{"compound": "tetragonal SrCuMg₃₀O₃₂", "space_group": "P4/mmm, no. 123", "method": "r²SCAN+U", "volume per atom [Å3/atom]": 9.6}
{"compound": "rhombohedral YInTe₂", "space_group": "R-3m, no. 166", "method": "r²SCANh", "theoretical bandgap energy [eV]": 0.62}
{"compound": "trigonal CuZn₁₀GaS₁₂", "space_group": "P31m, no. 157", "system": "(10-10) facet, against: water", "method": "HSE06, as a correction to r²SCAN", "ionization energy I from DFT-HSE06 [eV]": 5.53, "electron affinity χ calculated with HSE06 [eV]": 3.73}
{"compound": "cubic Y₂OsRh", "space_group": "Fm-3m, no. 225", "system": "(331) facet", "method": "r2SCAN", "vacuum work function [eV]": 3.53}
{"compound": "tetragonal TlLa₂O₂", "space_group": "I4/mmm, no. 139", "method": "PBEsol", "net magnetization [μB per atom]": 0.00}
{"compound": "tetragonal Cs₃RbLi₃Te₃", "space_group": "P4/nmm, no. 129", "method": "r²SCAN+rVV10", "enthalpy of formation [eV/atom]": -1.13}
{"compound": "triclinic Ba₇AgAl₁₇Se₃₂", "space_group": "P1, no. 1", "method": "r2SCAN", "shear modulus [GPa]": 17, "Young's modulus [GPa]": 43}
{"compound": "orthorhombic Sm₂Mg₂NiCuBi₄", "space_group": "Pmm2, no. 25", "method": "HSE06+D3", "density [g/cm³]": 8.98, "decomposition energy ΔE_d (compound minus competing phases) [meV atom⁻¹]": 46}
{"compound": "triclinic Sr₇Bi₂Sn₂₃O₃₂", "space_group": "P1, no. 1", "method": "HSE06", "remark": "with spin-orbit coupling", "decomposition energy ΔE_d (compound minus competing phases) [meV atom⁻¹]": 132}
{"compound": "cubic YMg₂", "space_group": "Fd-3m, no. 227", "method": "r2SCAN", "density [g/cm³]": 2.93, "decomposition energy ΔE_d (compound minus competing phases) [meV atom⁻¹]": -9, "atomization energy per atom [eV/atom]": 2.63, "electronic density of states at the Fermi level N(E_F) [per eV per atom]": 0.95}
{"compound": "trigonal InGa₂Al₃As₆", "space_group": "P31m, no. 157", "method": "HSE06", "theoretical smallest direct gap [eV]": 1.60, "theoretical band gap with SOC [eV]": 1.49}
{"compound": "rhombohedral Sr₂ZnO₂Se", "space_group": "R3m, no. 160", "method": "HSE06", "theoretical bandgap energy [eV]": 3.36}
{"compound": "orthorhombic GaAl₂N₃", "space_group": "Cmc2₁, no. 36", "method": "r²SCAN+rVV10", "bulk modulus [GPa]": 209}
{"compound": "hexagonal W₅B₆", "space_group": "P6₃/mmc, no. 194", "method": "r2SCAN", "net magnetization [μB per atom]": 0.00}
{"compound": "monoclinic Al₃SbTe₂Se", "space_group": "Pc, no. 7", "method": "r²SCAN+rVV10", "density [g/cm³]": 4.25, "decomposition energy ΔE_d (compound minus competing phases) [meV atom⁻¹]": 14, "atomization energy per atom [eV/atom]": 3.64}
{"compound": "orthorhombic KVO₃", "space_group": "Pbcm, no. 57", "method": "r²SCAN+U+rVV10", "shear modulus [GPa]": 15, "Young's modulus [GPa]": 39}